Simulation summary

TbPd2Sn in Fm-3m, 119Sn Mössbauer spectrum by r²SCAN -> Sn Mössbauer isomer shift with respect to CaSnO3 or SnO2 1.58 mm/s, Mössbauer quadrupole splitting of tin 0.00 mm/s
RhPSe in P213 by r²SCAN -> principal EFG component V_zz at the Rh site -4.51 ×10²¹ V/m², Rh quadrupolar asymmetry parameter η_Q 0.00, principal EFG component V_zz at the P site 9.36 ×10²¹ V/m², P quadrupolar asymmetry parameter η_Q 0.00, principal EFG component V_zz at the Se site 16.7 ×10²¹ V/m², Se quadrupolar asymmetry parameter η_Q 0.00